Simulation summary

Task: estimate the DFT (PBEsol) result for SrHfFe4Ge4 in C2/m.
Answer: electronic density of states near the Fermi level (within about 0.2 eV) 0.649 states/eV per atom, DOS spin polarization near E_F -1.87 % and largest local magnetic moment (spin contribution) 1.894 μB

Task: estimate the r2SCAN meta-GGA result for chalcopyrite copper gallium telluride (uniaxially strained by -0.5% along [110]).
Answer: average volume per atom 27 Å³ per atom